## La3Pd4Si4 (space group Immm), r2SCAN structure, axes a < b < c
PBEsol + Boltzmann transport with a constant mean free path results
remark: the same calculation in r2SCAN missed its lab check; so anisotropic that a polycrystal's value can lie far from the mean
apparent Hall density at T = 295 K based on the magnitude of the average RH: 5.19 ×10²² cm⁻³
carrier Hall mobility normalised to a mean free path of 1 nm at 295 K: 0.746 cm²/Vs

## tetragonal zirconium antimonide (Zr2Sb) (space group #139), r2SCAN structure
r2SCAN + Boltzmann transport with a constant mean free path results
remark: this method missed its lab check; so anisotropic that a polycrystal's value can lie far from the mean
apparent Hall density at T = 295 K based on the magnitude of the average RH: 2.07 ×10²² cm⁻³
carrier Hall mobility normalised to a mean free path of 1 nm at 295 K: 1.76 cm²/Vs

## NiAs-type SnIr, r2SCAN structure
PBEsol + Boltzmann transport with a constant mean free path results
remark: the same calculation in r2SCAN missed its lab check
apparent Hall density at T = 295 K based on the magnitude of the average RH: 6.82 ×10²² cm⁻³
carrier Hall mobility normalised to a mean free path of 1 nm at 295 K: 0.827 cm²/Vs

## orthorhombic rhodium gallium arsenide (Rh5Ga2As) (space group #55), r2SCAN structure, axes c < a < b
r2SCAN + Boltzmann transport with a constant mean free path results
remark: this method missed its lab check; the bands' parts of the mean Hall coefficient nearly cancel, so unequal scattering could change even its sign
apparent Hall density at T = 295 K based on the magnitude of the average RH: 8.94 ×10²² cm⁻³
carrier Hall mobility normalised to a mean free path of 1 nm at 295 K: 0.395 cm²/Vs

## tetragonal barium copper arsenide (BaCu6As2) (space group #123), r2SCAN structure
PBEsol + Boltzmann transport with a constant mean free path results
remark: the same calculation in r2SCAN missed its lab check
apparent Hall density at T = 295 K based on the magnitude of the average RH: 2.25 ×10²² cm⁻³
carrier Hall mobility normalised to a mean free path of 1 nm at 295 K: 1.75 cm²/Vs

## Zr3Cu4Si6 (space group I4/mmm), r2SCAN structure
HSE06 + Boltzmann transport with a constant mean free path results
remark: the same calculation in r2SCAN missed its lab check; so anisotropic that a polycrystal's value can lie far from the mean
apparent Hall density at T = 295 K based on the magnitude of the average RH: 1.23 ×10²² cm⁻³
carrier Hall mobility normalised to a mean free path of 1 nm at 295 K: 2.07 cm²/Vs

## tetragonal calcium nickel germanide (CaNi2Ge2) (space group #139), r2SCAN structure
LAK + Boltzmann transport with a constant mean free path results
remark: the same calculation in r2SCAN missed its lab check
apparent Hall density at T = 295 K based on the magnitude of the average RH: 13.2 ×10²² cm⁻³
carrier Hall mobility normalised to a mean free path of 1 nm at 295 K: 0.483 cm²/Vs

## tetragonal yttrium aluminum carbide (Y5Al3C4) (space group #127), r2SCAN structure
LAK + Boltzmann transport with a constant mean free path results
remark: the same calculation in r2SCAN missed its lab check
apparent Hall density at T = 295 K based on the magnitude of the average RH: 0.805 ×10²² cm⁻³
carrier Hall mobility normalised to a mean free path of 1 nm at 295 K: 2.35 cm²/Vs

## Th3P4-type La3Se4, r2SCAN structure
r2SCAN + Boltzmann transport with a constant mean free path results
remark: this method missed its lab check; without dispersion, so weakly bound layers or chains may lie too far apart
apparent Hall density at T = 295 K based on the magnitude of the average RH: 0.639 ×10²² cm⁻³
carrier Hall mobility normalised to a mean free path of 1 nm at 295 K: 3.76 cm²/Vs

## hexagonal intermetallic Mg3Ir (space group #194), r2SCAN structure
HSE06 + Boltzmann transport with a constant mean free path results
remark: the same calculation in r2SCAN missed its lab check
apparent Hall density at T = 295 K based on the magnitude of the average RH: 7.75 ×10²² cm⁻³
carrier Hall mobility normalised to a mean free path of 1 nm at 295 K: 0.540 cm²/Vs

## La4MgIr (space group F-43m), r2SCAN structure
r2SCAN + spin-orbit coupling + Boltzmann transport with a constant mean free path results
remark: the same calculation in r2SCAN missed its lab check
apparent Hall density at T = 295 K based on the magnitude of the average RH: 1.29 ×10²² cm⁻³
carrier Hall mobility normalised to a mean free path of 1 nm at 295 K: 1.00 cm²/Vs

## CrB-type NbB (space group Cmcm), r2SCAN structure, axes c < a < b
LAK + Boltzmann transport with a constant mean free path results
remark: the same calculation in r2SCAN missed its lab check
apparent Hall density at T = 295 K based on the magnitude of the average RH: 1.04 ×10²² cm⁻³
carrier Hall mobility normalised to a mean free path of 1 nm at 295 K: 4.14 cm²/Vs